DFT results

r2SCAN predicts that Mg diffusion along the Σ17 (410)[001] symmetric tilt grain boundary in fcc Cu (remark: this method missed its lab check) has an E(substitutional Mg) − E(most stable Mg state there) of 0.00 eV, an excess energy of the Mg_Cu–V_Cu defect complex over the most favorable Mg state there of 0.45 eV and an energy of the Mg interstitial/interstitialcy relative to the lowest-energy Mg configuration there of 0.35 eV.